The recoil ejection of Ti from the surface of O-substituted TiN(100) (5.6 O per nm² on N sites), initially bare (0 K, 0.71 nm² cell, one trajectory: Ti kicked outward along the normal with 7.839 eV, 3 Ti-N and 2 Ti-O bonds to the surface, 0.27 Å below the topmost atom) was studied in r²SCAN molecular dynamics, where its rise of the Ti (at 9.51 fs) equals 0.52 Å, its rise of the Ti (at 20.18 fs) equals 1.06 Å, its rise of the Ti (at 32.49 fs) equals 1.59 Å, its rise of the Ti (at 44.83 fs) equals 2.03 Å, its rise of the Ti (at 61.64 fs) equals 2.51 Å and its rise of the Ti (at 84.1 fs) equals 3.03 Å.